DFT results

| Compound | Symmetry | System | Method | Remark | Result |
|---|---|---|---|---|---|
| Ba3(VO)2(PO4)4 | P-1 | N on O's site, site 2i at 0.05 0.48 0.13 | r2SCAN with HSE06 band edges | - | emission bandwidth at room temperature for hole capture by a center of charge -1 0.67 eV |
| Al2Ca4O11Si2 | C2, no. 5 | point defect P_Si | r2SCAN with HSE06 band edges | - | emission bandwidth at room temperature for hole capture by a center of charge -3 0.77 eV |
| GeN6Sr7 | Pbcn, no. 60 | point defect Al_Ge | r2SCAN with HSE06 band edges | - | free-to-bound emission linewidth at room temperature (electron capture in charge state 0) 0.46 eV |
| B2O4Sr | Pbcn, no. 60 | point defect V_O, site 8d at 0.09 0.24 0.59 | r2SCAN with HSE06 band edges | - | free-to-bound emission linewidth at room temperature (electron capture in charge state +1) 0.89 eV |
| beta-Si3N4 | P63/m | C on N's site, site 2c at 1/3 2/3 0.25 | r2SCAN with HSE06 band edges | - | free-to-bound emission linewidth at room temperature (electron capture in charge state 0) 0.66 eV |
| BaKO7Si2Y | P21/c, no. 14 | point defect F_O, site 4e at 0.26 0.54 0.63 | r2SCAN with HSE06 band edges | - | emission bandwidth at room temperature for hole capture by a center of charge -1 0.81 eV |
| ZnZrNb2O8 | P2 | Ti on Nb's site, site 1c at 0.5 0.52 0 | r2SCAN with HSE06 band edges | - | free-to-bound emission linewidth at room temperature (electron capture in charge state 0) 0.62 eV |
| wurtzite CdSe | P63mc | As on Se's site | HSE06 | - | free-to-bound emission linewidth at room temperature (electron capture in charge state 0) 0.32 eV |
| cubic O3Y2 | - | point defect Sr_Y, site 8a at 0 0 0 | HSE06 | further charges may be stable | free-to-bound emission linewidth at room temperature (electron capture in charge state 0) 0.66 eV |
| Sr3Sn2O7 | Cmcm | O vacancy, site 4c at 0 0.68 0.25 | r2SCAN with HSE06 band edges | further charges may be stable; The perfect crystal gains by a distortion that a defect or a carrier set off in another calculation, so it is probably unstable at 0 K, and these numbers are for the undistorted form | emission bandwidth at room temperature for hole capture by a center of charge 0 0.66 eV |
| ordered GaSb0.125As0.875 | F-43m, no. 216 | point defect O_As, site 24g at 0.0 0.25 0.25 | r2SCAN with HSE06 band edges | - | emission bandwidth at room temperature for hole capture by a center of charge 0 0.19 eV |
| wurtzite AlAs | P63mc | Si on Al's site | r2SCAN with HSE06 band edges | - | emission bandwidth at room temperature for hole capture by a center of charge 0 0.22 eV |
| Nb2Se9 | P-1 | P on Se's site, site 2i at 0.08 0.84 0.17 | r2SCAN+rVV10 with HSE06 band edges | - | emission bandwidth at room temperature for hole capture by a center of charge -1 0.26 eV |
| t-O2Zr | - | point defect Mo_Zr | DD-RSH-CAM | - | emission bandwidth at room temperature for hole capture by a center of charge 0 0.76 eV |
| AuF4Li | C2/c, no. 15 | point defect Cl_F, site 8f at 0.13 0.34 0.18 | r2SCAN with HSE06 band edges | - | free-to-bound emission linewidth at room temperature (electron capture in charge state +1) 0.52 eV |
| MgO3Se | Pnma, no. 62 | point defect Eu_Mg | r2SCAN with HSE06 band edges | further charges may be stable | free-to-bound emission linewidth at room temperature (electron capture in charge state +1) 0.54 eV |
| AlO6TeY | P-31c, no. 163 | point defect N_O | r2SCAN with HSE06 band edges | further charges may be stable | emission bandwidth at room temperature for hole capture by a center of charge -1 0.70 eV |
| 3C-CSi | F-43m, no. 216 | point defect Na_Si | DD-RSH-CAM | further charges may be stable | emission bandwidth at room temperature for hole capture by a center of charge -1 0.40 eV |
| columbite-type MgO6V2 | Pbcn, no. 60 | vanadium interstitial | r2SCAN with HSE06 band edges | further charges may be stable | emission bandwidth at room temperature for hole capture by a center of charge +4 0.60 eV |
| CCuLiO3 | P21/c, no. 14 | point defect Zn_Cu | r2SCAN with HSE06 band edges | - | free-to-bound emission linewidth at room temperature (electron capture in charge state +1) 0.65 eV |
| wurtzite-stannite CdCu2GeSe4 | - | point defect Co_Cu | r2SCAN with HSE06 band edges | - | emission bandwidth at room temperature for hole capture by a center of charge 0 0.20 eV |
| BiNbO4 | P-1 | N on O's site, site 2i at 0.42 0.45 0.23 | r2SCAN with HSE06 band edges | - | free-to-bound emission linewidth at room temperature (electron capture in charge state 0) 0.58 eV |
| Ca2SnO4 | Pbam | Ni on Sn's site | r2SCAN with HSE06 band edges | further charges may be stable | emission bandwidth at room temperature for hole capture by a center of charge -1 0.59 eV |
| H5PdRb3 | P4/mbm, no. 127 | point defect V_H, site 2b at 0 0 0.5 | r2SCAN with HSE06 band edges | further charges may be stable | emission bandwidth at room temperature for hole capture by a center of charge 0 0.48 eV |
| Bi2SSe2 | R3m, no. 160 | point defect V_Se, site 3a at 0 0 0.39 | r2SCAN+rVV10 with HSE06 band edges | further charges may be stable | emission bandwidth at room temperature for hole capture by a center of charge 0 0.32 eV |
| petedunnite (CaZnSi2O6) | C2/c | Co on Zn's site | r2SCAN with HSE06 band edges | further charges may be stable | emission bandwidth at room temperature for hole capture by a center of charge -1 0.73 eV |
| Sr3Ga3SbSi2O14 | P321 | Mn on Ga's site | r2SCAN with HSE06 band edges | further charges may be stable | free-to-bound emission linewidth at room temperature (electron capture in charge state +1) 0.83 eV |
| BaLa2O7Sc2 | P42/mnm, no. 136 | point defect V_O, site 8j at 0.3 0.3 0.29 | r2SCAN with HSE06 band edges | further charges may be stable | emission bandwidth at room temperature for hole capture by a center of charge +1 0.56 eV |
| sulvanite-type Cu3NbS4 | - | point defect V_S | r2SCAN with HSE06 band edges | - | free-to-bound emission linewidth at room temperature (electron capture in charge state +1) 0.32 eV |
| K2LiGaF6 | Fm-3m | O on F's site | r2SCAN with HSE06 band edges | - | emission bandwidth at room temperature for hole capture by a center of charge -1 0.81 eV |
| BaP10 | Cmc21, no. 36 | point defect Si_P, site 4a at 0 0.41 0.22 | r2SCAN with HSE06 band edges | - | free-to-bound emission linewidth at room temperature (electron capture in charge state 0) 0.35 eV |
| BaGa2Ge2O8 | P21/c, no. 14 | point defect N_O, site 4e at 0.01 0.08 0.3 | r2SCAN with HSE06 band edges | - | emission bandwidth at room temperature for hole capture by a center of charge -1 0.67 eV |